Simulation summary

Crystal	Symmetry	Case	Theory	Remark	Result
β-N4Si3	-	substitutional H impurity at the N site, substitutional on Wyckoff site 2c, surrounded by 3 silicon atoms at a mean 1.73 Å, atoms taken from and returned to the pure elements	rev-vdW-DF2 with HSE06 band edges	not checked against measurements	defect formation energy E^f for a mid-gap Fermi level 5.13 eV; favoured charge state with the Fermi energy at the middle of the band gap 0.00 e
sapphire (Al2O3)	-	substitutional Zr impurity at the Al site, each chemical potential set to the energy per atom of the pure element	rev-vdW-DF2 with HSE06 band edges	not checked against measurements	defect formation energy E^f for a mid-gap Fermi level 1.28 eV; favoured charge state with the Fermi energy at the middle of the band gap 1 e
4H-CSi	-	substitutional As impurity at the C site, 2b site, 4 Si neighbours, mean distance 1.88 Å, μi = μi(elemental phase)	r²SCAN with HSE06 band edges	not converged with the cell's size; not checked against measurements	defect formation energy E^f for a mid-gap Fermi level 3.17 eV; favoured charge state with the Fermi energy at the middle of the band gap 1 e
AlSb	-	interstitial C, each chemical potential set to the energy per atom of the pure element	r²SCAN+rVV10 with HSE06 band edges	a lower state may be missing; not checked against measurements	defect formation energy E^f for a mid-gap Fermi level 4.08 eV; favoured charge state with the Fermi energy at the middle of the band gap 0.00 e
β-Ga2O3	-	interstitial Fe, each chemical potential set to the energy per atom of the pure element	hybrid DFT (HSE06)	a lower state may be missing; a hybrid suits this metal reservoir poorly; not checked against measurements	defect formation energy E^f for a mid-gap Fermi level 0.58 eV; favoured charge state with the Fermi energy at the middle of the band gap 2 e; E_form at the VBM (q = +4) -5.75 eV; E_form at the VBM (q = +3) -5.75 eV; E_form at the VBM (q = +2) -3.64 eV; E_form at the VBM (q = +1) -0.19 eV
m-HfO2	-	substitutional Rh impurity at the Hf site, each chemical potential set to the energy per atom of the pure element	rev-vdW-DF2 with HSE06 band edges	not checked against measurements	defect formation energy E^f for a mid-gap Fermi level 9.16 eV; favoured charge state with the Fermi energy at the middle of the band gap -1 e
cubic ordered InAs0.25P0.75	P-43m, cubic	interstitial Ta, ordered alloy, elemental reference states for all atomic chemical potentials	hybrid DFT (HSE06)	a lower state may be missing; a hybrid suits this metal reservoir poorly; not checked against measurements	defect formation energy E^f for a mid-gap Fermi level 3.29 eV; favoured charge state with the Fermi energy at the middle of the band gap 2 e; E_form at the VBM (q = +4) 1.18 eV; E_form at the VBM (q = +3) 1.57 eV; E_form at the VBM (q = +2) 2.14 eV; E_form at the VBM (q = +1) 3.19 eV
monoclinic As2Te3	-	interstitial C, each chemical potential set to the energy per atom of the pure element	r²SCAN+rVV10 with HSE06 band edges	a lower state may be missing; not checked against measurements	defect formation energy E^f for a mid-gap Fermi level 3.48 eV; favoured charge state with the Fermi energy at the middle of the band gap 1 e
Ge4Se3S	P-1	C on Ge's site, an ordered alloy, on the 2i site with 3 Se neighbours at a mean 2.55 Å, with the pure elements as reservoirs	r²SCAN+rVV10 with HSE06 band edges	not checked against measurements	defect formation energy E^f for a mid-gap Fermi level 4.08 eV; favoured charge state with the Fermi energy at the middle of the band gap 0.00 e
CuAu-I Ga0.5Al0.5As	-	substitutional Er impurity at the Al site, ordered alloy, elemental reference states for all atomic chemical potentials	rev-vdW-DF2 with HSE06 band edges	the guest's 4f shell is frozen; not checked against measurements	defect formation energy E^f for a mid-gap Fermi level 0.25 eV; favoured charge state with the Fermi energy at the middle of the band gap 0.00 e
LiNbO3-type LiO3Ta	-	substitutional Zn impurity at the Ta site, each chemical potential set to the energy per atom of the pure element	rev-vdW-DF2 with HSE06 band edges	not checked against measurements	defect formation energy E^f for a mid-gap Fermi level 7.74 eV; favoured charge state with the Fermi energy at the middle of the band gap -3 e
cristobalite-like GeSe2	I-42d	Hf on Ge's site, with the pure elements as reservoirs	hybrid DFT (HSE06)	a hybrid suits this metal reservoir poorly; not checked against measurements	defect formation energy E^f for a mid-gap Fermi level -2.12 eV; favoured charge state with the Fermi energy at the middle of the band gap 0.00 e; E_form at the VBM (q = 0) -2.12 eV; E_form at the VBM (q = -2) 1.53 eV
cubic Sc2O3	Ia-3	Hf on Sc's site, on the 24d site with 6 O neighbours at a mean 2.12 Å, with the pure elements as reservoirs	r²SCAN with HSE06 band edges	not checked against measurements	defect formation energy E^f for a mid-gap Fermi level -0.58 eV; favoured charge state with the Fermi energy at the middle of the band gap 1 e
Si2ON2	Cmc21	interstitial Ni, with the pure elements as reservoirs	hybrid DFT (HSE06)	a lower state may be missing; a hybrid suits this metal reservoir poorly; not checked against measurements	defect formation energy E^f for a mid-gap Fermi level 2.34 eV; favoured charge state with the Fermi energy at the middle of the band gap 1 e; E_form at the VBM (q = +2) -2.25 eV; E_form at the VBM (q = +1) -0.96 eV; E_form at the VBM (q = 0) 3.35 eV; E_form at the VBM (q = -1) 8.16 eV
cubic Dy2O3	Ia-3, cubic	substitutional Si impurity at the Dy site, at the 24d position, 6 × O at ⟨d⟩ = 2.28 Å, all Δμ = 0 relative to the elements	hybrid DFT (HSE06)	the guest's 4f shell is frozen; not checked against measurements	defect formation energy E^f for a mid-gap Fermi level 2.83 eV; favoured charge state with the Fermi energy at the middle of the band gap 1 e; E_form at the VBM (q = +1) 0.09 eV; E_form at the VBM (q = 0) 4.94 eV
2H-MoS2	P63/mmc, hexagonal	interstitial Na, each chemical potential set to the energy per atom of the pure element	r²SCAN+rVV10 with HSE06 band edges	a lower state may be missing; not checked against measurements	defect formation energy E^f for a mid-gap Fermi level -0.53 eV; favoured charge state with the Fermi energy at the middle of the band gap 1 e